{"compound": "Sc-Zn-Al compound Sc4ZnAl3", "space_group": "R-3m", "system": "(11-26) facet", "method": "r2SCAN", "remark": "perhaps lowered by a distortion", "surface energy [J/m2]": 1.58}
{"compound": "Mg-Ir-In compound MgIrIn5", "space_group": "P4/mmm", "system": "(001) facet", "method": "r2SCAN", "surface energy [J/m2]": 0.62}